Computed values

1. TiCo2NiSi2(010) (space group P21/m), 7.3 Å film: GGA-PBEsol electron work function 4.68 eV
2. Rh3Ga4 (space group R-3m): HSE06 DOS within ~0.4 eV of EF 0.353 states/eV per atom
3. Ti2Ru2NiAl (space group P3m1), neutral V_Ru center (next to 3 Al, 3 Ni, 3 Ru and 5 Ti), 36-atom cell: GGA-PBEsol DOS within ~0.4 eV of EF 0.683 states/eV per atom
4. CuTiGe (space group P63mc): PET-OMAD-S (machine-learned potential) GH 75.47 GPa, E_Hill 190.8 GPa, elastic stiffness constant C11 253.4 GPa, elastic stiffness constant C12 110.4 GPa, elastic stiffness constant C13 79.13 GPa, elastic stiffness constant C33 190.4 GPa
5. B8 MgTe, Ca_Mg center, 1 in 24: GGA-PBEsol substitution energy -1.41 eV
6. Ti2Fe3Sb2 (space group R3m): HSE06 calculated lowest direct bandgap 1.784 eV
7. YPd4Al3 (space group R-3m), neutral Pd vacancy (14-fold site), 32-atom cell, from the pure elements: HSE06 (remark: doubtful: it includes the strain energy of another functional's geometry) E_f 2.27 eV
8. HfTe3 (space group P21/m), Nb_Hf center, 1 in 8: optB88-vdW DOS within ~0.4 eV of EF 0.314 states/eV per atom
9. CuHgF5 (space group P-1), Cd_Hg center, 1 in 4: MN15 calculated highest occupied to lowest unoccupied eigenvalue gap 3.551 eV, total spin moment per cell 0.000 Bohr magnetons, largest local magnetic moment (spin contribution) 1.122 Bohr magnetons
10. Ti3NbRu3Co (space group Amm2), neutral V_Ru center (next to 2 Co, 2 Nb, 4 Ru and 6 Ti), 32-atom cell, from the pure elements: r²SCAN E_f 2.63 eV
11. La2Ni4AuSb3 (space group P-4m2), neutral V_Ni center (site 1 of 3), 30-atom cell: r2SCAN+rVV10 DOS within ~0.4 eV of EF 0.546 states/eV per atom
12. Cu4PbGeS4Se2 (space group Cm): r²SCAN crystal density 5.486 g/cm³, mean NN distance 2.310 Å, unit-cell parameter a 6.683 Å, b 11.70 Å, cell length c 6.681 Å, conventional-cell β 108.0 deg
13. TbRuGa3 (space group Pm-3m): r²SCAN largest local magnetic moment (spin contribution) 6.026 Bohr magnetons
14. Sc5PdGa4 (space group P4/mmm), (110) surface, 7.0 Å film: PET-OMAD-S (machine-learned potential) surface formation energy 1.30 J m⁻²
15. Ge7Si (space group Pm), neutral Ge_i center, 64-atom cell, Ge-rich: HSE06 (remark: doubtful: it includes the strain energy of another functional's geometry) E_f 3.94 eV
16. Mg3ZnO4 (space group Imm2), Ga_Zn center, 1 in 4: r2SCAN+D4 substitution energy 1.12 eV